DFT results

crystal, symmetry, case, functional, total magnetization of the cell [Bohr magnetons], largest atomic spin magnetic moment [Bohr magnetons]
GaPSe4, P-42c, "Sb substituting for Se, 1 in 32", r2SCAN+D3(BJ), 1, 0.185